{"formula": "MgZnLa2In2", "sg": "Cmcm", "xc": "SCAN+rVV10", "density of states within about 0.4 eV of the Fermi energy [states/eV per atom]": 0.871}
{"formula": "C₂GaMo₃", "sg": "P6₃/mmc, no. 194", "xc": "mTASK", "density of states within about 0.4 eV of the Fermi energy [states/eV per atom]": 0.610}
{"formula": "Sc3P2Bi", "sg": "P63/mmc", "case": "-4.5% uniaxial strain along [0001], other dimensions held", "xc": "TM", "remark": "doubtful: the average over energy may be far from the value at the Fermi level itself, and can even change the other way", "density of states within about 0.4 eV of the Fermi energy [states/eV per atom]": 0.360}
{"formula": "Fe₂Ge₈NiPt", "sg": "Immm, no. 71", "case": "at the lattice parameters of Fe₂CoNiGe₈", "xc": "r2SCAN", "density of states within about 0.4 eV of the Fermi energy [states/eV per atom]": 0.234, "electron spin polarization in an energy window around E_F [%]": 25.97, "highest spin magnetic moment among all atomic sites [μ_B]": 1.140}
{"formula": "Fe₂GaPd₈", "sg": "C2/m, no. 12", "xc": "BEEF-vdW", "density of states within about 0.4 eV of the Fermi energy [states/eV per atom]": 0.729, "electron spin polarization in an energy window around E_F [%]": -47.60, "highest spin magnetic moment among all atomic sites [μ_B]": 3.148}
{"formula": "MoPdVW", "sg": "P4mm, no. 99", "case": "P4mm chemical order, 29% hetero-pairs", "xc": "HISS", "density of states within about 0.4 eV of the Fermi energy [states/eV per atom]": 0.459}
{"formula": "N₅OTa₆", "sg": "I4/mmm, no. 139", "xc": "optB86b-vdW", "density of states within about 0.4 eV of the Fermi energy [states/eV per atom]": 0.533}
{"formula": "Hg₃Mn₃Se₂Te₄", "sg": "P3m1, no. 156", "xc": "HSE06", "density of states within about 0.4 eV of the Fermi energy [states/eV per atom]": 0.028, "electron spin polarization in an energy window around E_F [%]": 68.47, "highest spin magnetic moment among all atomic sites [μ_B]": 4.526}
{"formula": "CrMo₂N₄Ru", "sg": "P3m1, no. 156", "case": "P3m1 chemical order, 4% hetero-pairs", "xc": "r2SCAN", "density of states within about 0.4 eV of the Fermi energy [states/eV per atom]": 0.581, "energy measured from that of the P-3m1 ordering with an unlike-pair fraction of 18% [meV per atom]": 17.58}
{"formula": "CN₂Nb₂W₂", "sg": "P1, no. 1", "xc": "HSE06", "density of states within about 0.4 eV of the Fermi energy [states/eV per atom]": 0.236}
{"formula": "MnRu₅Sn₆", "sg": "C2/m, no. 12", "xc": "PBEsol", "density of states within about 0.4 eV of the Fermi energy [states/eV per atom]": 0.853, "electron spin polarization in an energy window around E_F [%]": -10.18, "Voigt–Reuss–Hill shear modulus [GPa]": 65.63, "Young's modulus (Voigt–Reuss–Hill average) [GPa]": 171.4, "highest spin magnetic moment among all atomic sites [μ_B]": 3.207, "ν_VRH": 0.306}
{"formula": "Co₂GePtSn", "sg": "Amm2, no. 38", "case": "under 6 GPa", "xc": "MS-PBEl", "density of states within about 0.4 eV of the Fermi energy [states/eV per atom]": 0.530, "highest spin magnetic moment among all atomic sites [μ_B]": 1.485}
{"formula": "Ti2Si2O7", "sg": "C2/m", "case": "+2.25% uniaxial strain along [010]", "xc": "r2SCAN+SOC", "density of states within about 0.4 eV of the Fermi energy [states/eV per atom]": 0.334, "highest spin magnetic moment among all atomic sites [μ_B]": 0.893, "highest atom-resolved orbital moment m_L in absolute value [μ_B]": 0.012}
{"formula": "Mo2Re2SSe7", "sg": "Cm", "case": "+1.6% uniaxial strain along [001], other dimensions held", "xc": "r2SCAN+D3(BJ)", "density of states within about 0.4 eV of the Fermi energy [states/eV per atom]": 0.182, "energy relative to the unstrained structure [meV per atom]": 2.425, "σ_uniaxial (tensile > 0) [GPa]": 2.469}
{"formula": "HfNb₂Ni₄Si₈Ta", "sg": "I4mm, no. 107", "case": "ferromagnetic", "xc": "PBEsol", "density of states within about 0.4 eV of the Fermi energy [states/eV per atom]": 0.582, "electron spin polarization in an energy window around E_F [%]": -1.52, "highest spin magnetic moment among all atomic sites [μ_B]": 0.078}
{"formula": "Bi₂In₆PSb₃", "sg": "Cm, no. 8", "case": "uniaxial strain ∥ [001]: +3%", "xc": "rev-vdW-DF2", "density of states within about 0.4 eV of the Fermi energy [states/eV per atom]": 0.113}
{"formula": "Ba₄Bi₅Sn₂", "sg": "P2/m, no. 10", "xc": "AM05", "density of states within about 0.4 eV of the Fermi energy [states/eV per atom]": 0.487}
{"formula": "Fe9Al2Ga", "sg": "C2/m", "case": "C2/m order", "xc": "HSE06", "remark": "doubtful: the cells may be in different spin or electronic states, so their differences needn't come from the stated change", "density of states within about 0.4 eV of the Fermi energy [states/eV per atom]": 0.336, "electron spin polarization in an energy window around E_F [%]": -31.96, "highest spin magnetic moment among all atomic sites [μ_B]": 3.001}
{"formula": "OsSn₂", "sg": "Fmmm, no. 69", "case": "at the lattice parameters of FeSn₂", "xc": "BEEF-vdW", "density of states within about 0.4 eV of the Fermi energy [states/eV per atom]": 0.693}
{"formula": "NbO₈Ru₃", "sg": "C2/m, no. 12", "case": "under 5 GPa", "xc": "WC", "density of states within about 0.4 eV of the Fermi energy [states/eV per atom]": 0.675}
{"formula": "P₆Sc₈Sn", "sg": "R-3, no. 148", "case": "under 1.5 GPa", "xc": "r2SCAN", "density of states within about 0.4 eV of the Fermi energy [states/eV per atom]": 0.558, "Voigt–Reuss–Hill shear modulus [GPa]": 37.67, "Young's modulus (Voigt–Reuss–Hill average) [GPa]": 94.83, "elastic stiffness coefficient c11 [GPa]": 113.6, "elastic stiffness coefficient c12 [GPa]": 46.67, "elastic stiffness coefficient c13 [GPa]": 46.10}
{"formula": "γ-O₅Ti₃", "sg": "C2/c, no. 15", "xc": "PBEsol", "density of states within about 0.4 eV of the Fermi energy [states/eV per atom]": 0.706}
{"formula": "CoCu₂Sb₈", "sg": "P-1, no. 2", "xc": "r2SCAN", "density of states within about 0.4 eV of the Fermi energy [states/eV per atom]": 0.382}
{"formula": "AgAl₃InRu₂", "sg": "Amm2, no. 38", "case": "(001) plane strained biaxially by +3.6%", "xc": "r2SCAN", "density of states within about 0.4 eV of the Fermi energy [states/eV per atom]": 0.399, "energy relative to the unstrained structure [meV per atom]": 22.16, "mean in-plane normal stress in the tension-positive convention [GPa]": 6.468}
{"formula": "Ge₄Ni₄Pt₃", "sg": "P3m1, no. 156", "case": "uniaxial strain ∥ [0001]: +2.4%", "xc": "r2SCAN", "density of states within about 0.4 eV of the Fermi energy [states/eV per atom]": 0.408, "energy relative to the unstrained structure [meV per atom]": 2.266, "σ_uniaxial (tensile > 0) [GPa]": 2.093}
{"formula": "Cd₄La₃Pd₄", "sg": "Immm, no. 71", "xc": "HSE06", "density of states within about 0.4 eV of the Fermi energy [states/eV per atom]": 0.483}
{"formula": "Cd₃MgS₃Se", "sg": "Pmmm, no. 47", "xc": "PBEsol", "density of states within about 0.4 eV of the Fermi energy [states/eV per atom]": 0.158}
{"formula": "CoCuSe₄Sn", "sg": "Imma, no. 74", "case": "(001) plane strained biaxially by +2%", "xc": "AM05", "density of states within about 0.4 eV of the Fermi energy [states/eV per atom]": 0.427}
{"formula": "Se₆Te₄Zr₅", "sg": "P-3m1, no. 164", "case": "(0001) plane strained biaxially by +1%", "xc": "HSE06", "density of states within about 0.4 eV of the Fermi energy [states/eV per atom]": 0.168}
{"formula": "AlC₂Ti₃", "sg": "P6₃/mmc, no. 194", "xc": "LDA", "density of states within about 0.4 eV of the Fermi energy [states/eV per atom]": 0.339}
{"formula": "Cd₅S₂Se₂Te", "sg": "P1, no. 1", "case": "Cm chemical order, 58% hetero-pairs", "xc": "r2SCAN", "remark": "doubtful: this method may have relaxed the cell to another structure than the given one", "density of states within about 0.4 eV of the Fermi energy [states/eV per atom]": 0.096, "E − E(C2/m ordering) [meV per atom]": 0.155}
{"formula": "Y6CP2S3", "sg": "C2/m", "case": "+4.5% shear strain between [100] and [010]", "xc": "PBEsol", "density of states within about 0.4 eV of the Fermi energy [states/eV per atom]": 0.249, "energy relative to the unstrained structure [meV per atom]": 6.858, "τ_shear [GPa]": 2.398}